DFT results

At the RPBE level, (50-51)[1-210] STGB in hcp Ru (remark: not checked against measurements) shows a separation work of 4.23 J/m^2. According to r²SCAN, the bcc Mo(110) / 3.6 Cl atoms per nm² / bcc Mo(110) junction (listed from the bottom up, close-packed rows parallel) (remark: this method missed its lab check; an idealized interface) has a W_sep (weakest cleavage plane) of 3.19 J/m^2. According to RPBE, the Σ13 (31-40) twin boundary in WC-type MoP (remark: not checked against measurements) has a separation work of 3.09 J/m^2. At the GGA-PBEsol level, the Σ57 (227)[1-10] symmetric tilt grain boundary in fcc Ir (remark: not checked against measurements; the cut leaves faces that lie above the crystal's plain ones) shows a separation work of 5.56 J/m^2. According to RPBE, the Σ11(332)[1-10] STGB in bcc Nb (remark: not checked against measurements) has a separation work of 3.32 J/m^2. At the HSE level, the symmetric (111)[1-10] tilt boundary of a rutile SnO2 bicrystal (remark: not checked against measurements) shows a separation work of 2.87 J/m^2. At the GGA-PBEsol level, the fcc Rh(111) / 12.4 F atoms per nm² / fcc Rh(111) junction (listed from the bottom up, close-packed rows parallel, the two leads twinned) (remark: the same calculation in r2SCAN missed its lab check; an idealized interface) shows a W_sep (weakest cleavage plane) of 1.41 J/m^2. According to GGA-PBEsol, the (11-25)[1-100] symmetric tilt grain boundary in hcp Re (remark: not checked against measurements) has a separation work of 5.67 J/m^2. At the r²SCAN level, the Σ83 (735)[11-2] symmetric tilt grain boundary in fluorite CoSi2 (remark: not checked against measurements; may include another fault beside the boundary; a lower structure may exist; may depend on the cell's size) shows a separation work of 2.86 J/m^2. According to r²SCAN, 7.9 Cl atoms per nm² between two CsCl-type RuAl(110) crystals (bottom layer named first, in-plane close-packed directions parallel) (remark: this method missed its lab check; an idealized interface; it has moments that may be an artifact) has a W_sep (weakest cleavage plane) of 0.38 J/m^2. At the RPBE level, the Σ43 (335)[1-10] symmetric tilt grain boundary in CsCl-type IrAl (remark: not checked against measurements) shows a separation work of 2.85 J/m^2. At the RPBE level, the Σ55 (9-52)[11-2] symmetric tilt grain boundary in bcc W (remark: not checked against measurements) shows a separation work of 4.35 J/m^2. According to GGA-PBEsol, the Σ43 (335)[1-10] symmetric tilt grain boundary in rock-salt MgO (remark: not checked against measurements) has a separation work of 2.50 J/m^2. At the GGA-PBEsol level, the Σ33(714) STGB with tilt axis [11-2] in face-centred cubic Cu (remark: not checked against measurements) shows a separation work of 3.10 J/m^2. At the GGA-PBEsol level, the C54 TiSi2(001) / 6.8 H atoms per nm² / C54 TiSi2(001) junction (listed from the bottom up, close-packed rows parallel, with a the shortest axis and c the longest) (remark: the same calculation in r2SCAN missed its lab check; an idealized interface) shows a W_sep (weakest cleavage plane) of 3.68 J/m^2. According to GGA-PBEsol, the D513 Ni2Al3(11-20) / 7.4 F atoms per nm² / D513 Ni2Al3(11-20) junction (bottom layer named first, in-plane close-packed directions parallel) (remark: the same calculation in r2SCAN missed its lab check; an idealized interface; a lower structure may exist) has a W_sep (weakest cleavage plane) of 2.04 J/m^2.